Compound, Case, Theory, Remark, Result
a-SiO2 surface at a coverage of 4.1 OH/nm², "band of the symmetric Si-Cl stretch of Cl bonded to Si (one mode per cell) at the reacting site after the step O-H* + SiCl4 → O-SiCl3* + HCl, cell area 1.5 nm²", DFT-PBEsol, "not checked against measurements; one small patch, and a learned potential made the glass; another conformer than in r2SCAN+rVV10; the product may have lower forms; less sure, as it couples to atoms that were held; rough, from few k-points", "infrared intensity (per cell, summed over both in-plane directions) 77 km/mol"
a-InGaZnO4 surface at a coverage of 6.9 OH/nm², "band of the bend of OH bonded to two Zn (mixed with the bend of OH bonded to Ga; the higher in wavenumber of 2 such; one mode per cell) at the reacting site after the step O-H* + AlMe3 → O-AlMe2* + CH4, cell area 1.2 nm²", DFT-PBEsol, "not checked against measurements; one small patch, and a learned potential made the glass; the product may have lower forms", "infrared intensity (per cell, field normal to the surface) 0.0 km/mol"
uncovered (110) face of tungsten, "band of the bend of CH bonded to two C and Ru (the 5th highest in wavenumber of 6 such; 2 modes per cell) at the reacting site after the step RuCp2 → Ru(C5H5)* + C5H5*, cell area 1.1 nm²", DFT-PBEsol, not checked against measurements; the product may have lower forms, "infrared intensity (per cell, field normal to the surface) 0.1 km/mol"
β-Si3N4(0001) covered with OH (6.0 nm⁻²) and NH (6.0 nm⁻²), "band of the bend of OH bonded to Si (3 modes per cell) at the reacting site before the step O-H* + HfCl4 → O-HfCl3* + HCl, cell area 1.5 nm²", HSE06-D3(BJ), not checked against measurements, "infrared intensity (per cell, field normal to the surface) 86 km/mol"
bare Rh(111), "band of the bend of CH bonded to two C and Co (the 5th highest in wavenumber of 6 such; 2 modes per cell) at the reacting site after the step CoCp(CO)2 → Co(C5H5)(CO)* + CO*, 1.0 nm² cell", r2SCAN+rVV10, not checked against measurements; the product may have lower forms, "infrared intensity (per cell, field normal to the surface) 0.5 km/mol"
uncovered (0001) face of ruthenium, "band of the in-plane vibration of H bonded to three Ru (the lower in wavenumber of 2 such; one mode per cell) at the reacting site after the step aniline → NHPh* + H* (aniline dissociates at a bond to H), cell area 1.0 nm²", rev-vdW-DF2, not checked against measurements; the product may have lower forms, "infrared intensity (per cell, field normal to the surface) 0.8 km/mol"
(0001)-oriented α-Al2O3 with a hydroxylated surface (15.3 bridging OH sites/nm²), "band of the symmetric Ru-C stretch of CH bonded to two C and Ru (one mode per cell) at the reacting site after the step O-H* + RuCp2 → O-Ru(C5H5)* + CpH, cell area 1.4 nm²", DFT-PBEsol, "not checked against measurements; the product may have lower forms; less sure, as it couples to atoms that were held; rough, from few k-points", "infrared intensity (per cell, summed over both in-plane directions) 87 km/mol"
(-111) facet of monoclinic HfO2 hydroxylated to 2.3 terminal and 2.3 bridging OH sites per nm², "band of the bend of OH bonded to two Hf (the 5th highest in wavenumber of 6 such; one mode per cell) at the reacting site after the step O-H* + TaCl5 → O-TaCl4* + HCl, cell area 1.3 nm²", DFT-PBEsol, "not checked against measurements; the product may have lower forms; less sure, as it couples to atoms that were held", "infrared intensity (per cell, field normal to the surface) 13 km/mol"
"AlN(10-10), with one NH2 on each top Al and one H on each top N", "band of the Mo-Cl stretch of Cl bonded to Mo (one mode per cell) at the reacting site after the step N-H* + MoO2Cl2 → N-MoO2Cl* + HCl, 0.9 nm² cell", rev-vdW-DF2, "not checked against measurements; the product may have lower forms; less sure, as it couples to atoms that were held", "infrared intensity (per cell, field normal to the surface) 8.6 km/mol"
uncovered (110) face of molybdenum, "band of the rock of CH3 bonded to three Mo (the higher in wavenumber of 2 such; one mode per cell) at the reacting site before the step Me* → CH2* + H* (earlier: Me is adsorbed alone), cell area 1.1 nm²", DFT-PBEsol, not checked against measurements, "infrared intensity (per cell, field normal to the surface) 0.0 km/mol"
clean (2 × 1) Si(001) surface, "band of the Ge-H stretch of GeH bonded to three Si (one mode per cell) at the reacting site after the step H2O(g) → OH* + H* (at neighbouring atoms of two dimers in one row (bare Ge and bare Ge)), cell area 2.4 nm²", r2SCAN+rVV10, not checked against measurements; the product may have lower forms, "infrared intensity (per cell, field normal to the surface) 17 km/mol"